Calculated properties

amorphous In-Ga-Zn-O (In:Ga:Zn = 1:3:2), 12 In atoms, quenched, defect-free, sample ID 8; DFT-r2SCAN (remark: such values missed their lab check, which had only other elements; a learned potential made the glass); all-site mean magnitude of C_Q (e²qQ/h) for ¹¹⁵In 206 MHz; average absolute ¹¹⁵In NQCC (C_Q) across the 4 sites bonded to 5 O atoms 222 MHz; average absolute ¹¹⁵In NQCC (C_Q) across the 8 sites bonded to 6 O atoms 198 MHz